Calculated properties

crystal & symmetry & functional & calculated least direct gap [eV] \\
\hline
Ba$_{2}$CoO$_{4}$ & Pnma & r2SCAN+U & 1.88 \\